formula  space group  system  functional  remark  result
MoZn7  Fm-3m  interstitial F  revTPSS  with one Zn atom pushed out of its site  single-atom fluorine binding energy in the host 1.14 eV; change in cell volume induced by one extra fluorine atom 14.2 Å^3
orthorhombic Al4ZnNi2La  Immm  fluorine interstitial  DFT (r2SCAN)  -  single-atom fluorine binding energy in the host 3.82 eV; change in cell volume induced by one extra fluorine atom 10.9 Å^3; M_tot(host cell + one F atom) − M_tot(host cell) 0.00 μ_B
monoclinic Zr2Hf3N4  C2/m  fluorine interstitial  DFT (r2SCAN)  -  single-atom fluorine binding energy in the host 3.07 eV; change in cell volume induced by one extra fluorine atom 3.6 Å^3; M_tot(host cell + one F atom) − M_tot(host cell) 0.00 μ_B
tetragonal Cd2TeSe  P-4m2  fluorine interstitial  r²SCAN+rVV10  -  single-atom fluorine binding energy in the host 2.37 eV; change in cell volume induced by one extra fluorine atom -0.8 Å^3; M_tot(host cell + one F atom) − M_tot(host cell) 0.00 μ_B